At the r2SCANh level, α-NaFeO2-type SrHfN2 (R-3m) shows a net magnetization of 0.0 μ_B/atom.
According to r2SCAN+U, La2FeGaO6 (P21/c) has a net magnetization of 0.0 μ_B/atom.
According to HSEsol, zinc-blende lead monotelluride has a net magnetization of 0.0 μ_B/atom.
At the r2SCAN+U+rVV10 level, Sr2CuF6 (Cmce) (remark: the magnetic order is undecided) shows a net magnetization of 0.1 μ_B/atom.
According to DFT (r2SCAN), orthorhombic LaMn4Si2 (Cmmm) has a net magnetization of 0.0 μ_B/atom.
At the DFT (r2SCAN) level, monoclinic Ti6C2N (C2/m) shows a net magnetization of 0.1 μ_B/atom.
According to r2SCAN+rVV10, rhombohedral ordered Cd0.25Zn0.75Te (R3m) has a net magnetization of 0.0 μ_B/atom.
At the DFT (r2SCAN) level, orthorhombic Sc3Se (Pnma) (remark: the magnetic order is undecided) shows a net magnetization of 0.0 μ_B/atom.
According to r2SCAN+rVV10, monoclinic Rh7Bi4S4 (C2/m) has a net magnetization of 0.0 μ_B/atom.
According to r2SCAN+U, orthorhombic Li2NiO2 has a net magnetization of 0.0 μ_B/atom.
At the r2SCAN+rVV10 level, triclinic CrZn16Sn15Sb16As16 (P1) shows a net magnetization of 0.0 μ_B/atom.
According to r2SCAN+rVV10, InVCl3 (P63cm) has a net magnetization of 0.0 μ_B/atom.